Simulation summary

1. Zn atom occupying an W site in amorphous W2C, unweighted average over sites: r²SCAN (remark: not checked against measurements; a learned potential made the glass; only 1 site gave a value; sites were chosen for an easy hop of the host's atom) solute–vacancy binding energy for an adjacent W vacancy (positive = attraction) -1.17 eV, vacancy-mediated migration barrier into an adjacent W vacancy 0.64 eV, activation energy offset from tungsten self-diffusion by vacancy hopping (migration energy difference minus vacancy binding energy) 0.79 eV
2. K atom occupying an W site in amorphous W36Si14N50, unweighted average over sites: r²SCAN (remark: not checked against measurements; a learned potential made the glass; only 1 site gave a value; sites were chosen for an easy hop of the host's atom) solute–vacancy binding energy for an adjacent W vacancy (positive = attraction) 0.89 eV
3. Al atom occupying an W site in amorphous W64B20N16, unweighted average over sites: RPBE on r²SCAN geometries (remark: not checked against measurements; a learned potential made the glass; only 2 sites gave a value; sites were chosen for an easy hop of the host's atom) solute–vacancy binding energy for an adjacent W vacancy (positive = attraction) 0.16 eV